In₂Ga₂P₃As [Cm], (010) surface plane, 10.1 Å film; r2SCAN; ionization potential (IP) 5.45 eV
TiSiC₂ [P4̄m2], (100) surface plane, 14.3 Å film; r2SCAN; ionization potential (IP) 4.42 eV
Ga [Cmcm], (110) surface plane, 13.1 Å film; LDA (remark: doubtful: it includes the strain energy of another functional's geometry); surface energy γ 0.61 J m-2; vs lab value: Ga (Cmce): mean surface energy = 0.767 J/m² (283 to 293 K)
Sc₃Ir₂In₃ [P6̄2m], neutral Sc-on-Ir antisite, 24-atom cell; r2SCAN; near-Fermi-level density of states (DOS, window half-width ≈ 0.4 eV) 0.559 states/eV per atom
ZrTa2Si2 [P4/mbm], Ti substituting for Zr, 1 in 6; SCAN+rVV10; near-Fermi-level density of states (DOS, window half-width ≈ 0.4 eV) 0.303 states/eV per atom
V, (0001) slab, about 11 Å thick; PBEsol; work function φ 3.95 eV
BaMn₂As₂O [P4/mmm], neutral As-on-Mn antisite, 24-atom cell; r2SCAN; near-Fermi-level density of states (DOS, window half-width ≈ 0.4 eV) 0.368 states/eV per atom; spin polarization near the Fermi level 10.14 %; net spin magnetisation per cell 5.024 μ_B; largest atomic spin magnetic moment 3.900 μ_B
Hf₂NbCr₂C₅ [R3m], neutral Hf vacancy (site 2 of 2), 40-atom cell; r2SCAN; near-Fermi-level density of states (DOS, window half-width ≈ 0.4 eV) 0.339 states/eV per atom; spin polarization near the Fermi level 33.08 %; net spin magnetisation per cell 15.12 μ_B; largest atomic spin magnetic moment 2.144 μ_B